Calculated properties

LuInO2F2 [Pc] by r2SCAN+D4 => static dielectric constant κ 10.8
ordered In0.5Ga0.5S0.5Te0.5 [Pm], +2% (001) biaxial strain by GGA-PBEsol (remark: doubtful) => static dielectric constant κ 20.0
Ag2Au2SnPbO4 [C2] by r²SCAN (remark: doubtful) => static dielectric constant κ 14.4
double perovskite Ba2ScNbO6 by GGA-PBEsol => static dielectric constant κ 52.9; vs experiment: Ba2ScNbO6 (phase not stated): static permittivity 35.7 (ceramic, microwave)